Calculated properties

| Compound | Method | Near-Fermi-level density of states (DOS, window half-width ≈ 0.4 eV) [states/eV per atom] |
|---|---|---|
| MgCu2-type LaAl2 | PW91 | 0.593 |